Computed values

DFT (PBEsol) gives Ru randomly substituted for Cu in Al2Cu in I4/mcm (6.2 per 100 lattice sites, or 19% of the Cu sites) a typical spacing from one ruthenium atom to the closest other ruthenium atom of 4.29 angstrom, a typical nearest-neighbor distance from Ru to Cu of 2.50 angstrom, a typical nearest-neighbor distance from Ru to Al of 2.52 angstrom, a typical spacing from one copper atom to the closest other copper atom of 2.37 angstrom, a typical nearest-neighbor distance from Cu to Al of 2.53 angstrom and a typical spacing from one aluminum atom to the closest other aluminum atom of 2.73 angstrom.
DFT (PBEsol) predicts that Ru randomly substituted for Al in ScAl3 in Pm-3m (12.0 per 100 lattice sites, or 16% of the Al sites) has a typical spacing from one ruthenium atom to the closest other ruthenium atom of 2.99 angstrom, a typical nearest-neighbor distance from Ru to Sc of 2.78 angstrom, a typical nearest-neighbor distance from Ru to Al of 2.69 angstrom, a typical spacing from one scandium atom to the closest other scandium atom of 3.98 angstrom, a typical nearest-neighbor distance from Sc to Al of 2.80 angstrom and a typical spacing from one aluminum atom to the closest other aluminum atom of 2.74 angstrom.